DFT (r2SCAN) run on Ta4PtZn2 in P6222, (20-23) surface finished: specific surface energy = 2.44 J/m²
r2SCAN+rVV10 run on Ca3Pd3(BO3)4 in I-43d, no. 220 finished: atomic volume = 12.7 Å³ per atom